* hexagonal hafnium (0001) on top of trigonal platinum disulfide (0001): r²SCAN+rVV10 shortest nearest-neighbour distance across the interface 2.43 angstrom, interface dipole barrier -0.628 eV
* C2/m Nb6C5(11-1) on F-43m LiAlGe(110): r²SCAN+rVV10 shortest nearest-neighbour distance across the interface 2.08 angstrom, interface dipole barrier -0.195 eV